First-principles data

r2SCAN meta-GGA predicts that O5VY2 (C2/c) has a largest spin moment on one atom of 0.754 μB.

optB88-vdW gives LaCrP2O8 (P-3) a largest spin moment on one atom of 2.728 μB.

r2SCAN meta-GGA predicts that the (010) surface of LiFeAl2O6 (C2/m) (4.2 Å film) (remark: not the ground state) has a largest spin moment on one atom of 2.703 μB.

r2SCAN meta-GGA predicts that the point defect Ni_Al (6-fold site) in sillimanite (Al2O5Si) (on 1 of 8 sublattice sites) has a largest spin moment on one atom of 2.044 μB.